Task: estimate the DFT (PBEsol) result for a substitutional Pt impurity in fcc Au (remark: this method missed its lab check).
Answer: isotropic elastic dipole (positive for lattice expansion) -2.5 eV